Al(2,4-pentanedionato)(CH3)2 adsorbed on the (111) face of Pt (acac: acetylacetonate) was studied in optB88-vdW//rev-vdW-DF2 (remark: the same calculation in rev-vdW-DF2 missed its lab check on binding energies; a bond is so stretched that an adsorbate may be little more than its pieces; some starts fell apart, so it may be short-lived), where its G_ads (harmonic), 10 Pa, 200 °C equals -0.16 eV, its G_ads (harmonic), 10 Pa, 300 °C equals 0.17 eV and its G_ads (harmonic), 10 Pa, 400 °C equals 0.49 eV.

an antiparallel bilayer of GaSe-type AlSe on PtSe2 in AbC AccA stacking (sites lettered from the bottom, anions in capitals, strained to a common lattice) was studied in r²SCAN+rVV10 (remark: not checked against measurements), where its VBM energy at 0.24 of the way from Γ to K, with the vacuum level above the slab set to zero equals -5.579 eV, its layer-resolved VBM weight (layer 1, numbered bottom to top) equals 67 %, its layer-resolved VBM weight (layer 2, numbered bottom to top) equals 33 %, its E_CBM − E_vac(top) at 0.48 of the way from Γ to M equals -4.159 eV, its share of the CBM partial charge density in layer 1 from the bottom equals 96 % and its share of the CBM partial charge density in layer 2 from the bottom equals 4 %.

A surface O atom (bonded to 2 Al, and to In of the adsorbate; 0.2 Å below the adsorbate-free surface's top heavy atom) beside reacted InMe3 (split into C2H6In (on O) and CH3 (on Al)) on bare a-Al2O3 surface (coverage 0.90 per nm²) was studied in r²SCAN+rVV10 (remark: one small patch, and a learned potential made the glass; other products may be lower), where its minimum O–Al bond length equals 1.70 Å, its longest O–Al bond length equals 1.87 Å and its bond length between surface O and adsorbate In equals 2.22 Å.

Within r²SCAN, an extra H atom in amorphous W36Si14N50 (mean over cells, most stable site half filled in equilibrium with ideal H2 gas) (remark: not checked against measurements; a site's energy may be too low, if the glass itself settled; a learned potential made the glass) is found to have a decimal logarithm of the gas-phase pressure in bar at 25 °C of -8.1, a decimal logarithm of the gas-phase pressure in bar at 100 °C of -5.1 and a decimal logarithm of the gas-phase pressure in bar at 400 °C of 0.3.

Ir(CH2CHCHCH2)Cp adsorbed on Ir(211) precovered with 7.7 CO per nm² (1.82 nm² cell) was studied in r²SCAN+rVV10//rev-vdW-DF2 (remark: the same calculation in rev-vdW-DF2 missed its lab check on clean surfaces), where its formation energy (against Ir(CH2CHCHCH2)Cp(g)) equals -3.45 eV and its shift in adsorption energy vs. the clean surface (positive if weaker) equals 1.65 eV.

the aqueous cleavage of the Si-O bond of Si(OSiH3)3-OH (a cluster model of SiO2) by NH3 (3 further explicit waters, etchant at 1 mol/L, an alternative to the lowest path found, associative path) was studied in PBE0-D3(BJ)/SMD//B3LYP-D4 (remark: this method missed its lab check), where its largest free energy barrier at 25 °C measured from the reactants or any preceding minimum equals 126.0 kJ/mol.

Within ωB97M-V//r²SCAN+rVV10, the reaction O-AlMeCl* + OH → O-AlCl(OH)* + Me (ligand's substitution by a radical; following O-H* + AlMe2Cl → O-AlMeCl* + CH4; the grafted Al is bonded to one O and one OH of the surface) on silanol-terminated SiO2(101) in the α-cristobalite structure, αOH = 4.9 OH/nm² (single silanols only) (1.63 nm² cell) (remark: not checked against measurements) is found to have a reaction energy ΔE, separated reactants → separated products of -1.87 eV, a reaction energy ΔE, separated reactants → separated products, at the most favorable site found of -2.06 eV, a ΔE_rxn from the separated reactants to the adsorbed products, prior to desorption of -1.99 eV and an energy required to desorb the gaseous product of 0.12 eV.

A surface W atom (bonded to 10 W, and to 2 C and Ru of the adsorbate; level with the adsorbate-free surface's top heavy atom) beside the adsorbed product of the step Ru(dmbd)(CO)3 → Ru(dmbd)(CO)2* + CO* (dmbd = 2,3-dimethylbutadiene) on clean W(110) (coverage 0.88 per nm²) was studied in RPBE ΔSCF on r²SCAN+rVV10 geometries (remark: its lab check passed, but had no case like this; the product may have lower forms), where its W 4f7/2 BE (vs. EF, one-point calibration to experiment) equals 31.23 eV and its binding energy offset of the tungsten 4f7/2 photoemission peak from the substrate's own peak equals -0.16 eV.

Within r²SCAN+rVV10, a germanium-on-selenium substitution (Ge_Se) in alpha-Bi2Se3 (on the 6c site with 3 Bi neighbours at a mean 2.85 Å) (remark: this charge state isn't settled) is found to have a d_min(Ge–Se), q = +4 of 2.45 Å, a Ge dopant offset from the lattice site at q = +4 of 2.04 Å, a d_min(Ge–Se), q = +3 of 2.55 Å, a Ge dopant offset from the lattice site at q = +3 of 1.47 Å, a d_min(Ge–Se), q = 0 of 2.56 Å and a Ge dopant offset from the lattice site at q = 0 of 0.51 Å.

An In atom (bonded to 5 O; to 6 O without the defect; 2.54 Å from the defect) at an O vacancy holding two H (charge 0; as two H on metals; the missing O was bonded to 4 In; nearest metals In at 2.1 Å, In at 2.2 Å, In at 2.5 Å, In at 2.5 Å and Ga at 3.6 Å) in amorphous phase of In-Ga-Zn-O with 3:1:2 cation stoichiometry was studied in LAK on r²SCAN geometries (remark: such values missed their lab check, which had only other elements; a learned potential made the glass), where its ¹¹⁵In quadrupolar coupling constant C_Q equals 230 MHz.

Within RPBE, a single Al adatom at an A step (with a square microfacet) of Au(111) (remark: the same calculation in r2SCAN+rVV10 missed its lab check on metal adatoms; a lower site may have been missed; the adatom is metastable, as it's lower once it enters or rearranges the surface) is found to have an E_ads(step foot) relative to the gas-phase atom (negative = exothermic) of -3.824 eV.

A manganese-on-gallium substitution (Mn_Ga) in monoclinic Ga2O3 (octahedral Ga site, charge +1, 3 unpaired electrons) was studied in r²SCAN, where its radial distance R of the 2 nearest O atoms from Mn equals 1.88 Å, its stretching force constant between manganese and each of its 2 nearest oxygen atoms equals 7.9 eV/Å², its Mn–O distance (3rd nearest O atom) equals 1.89 Å, its Mn–O bond-stretching force constant k (3rd closest O atom) equals 7.2 eV/Å², its Mn–O distance (4th nearest O atom) equals 1.94 Å and its Mn–O stretching force constant for the 4th nearest O atom equals 5.2 eV/Å².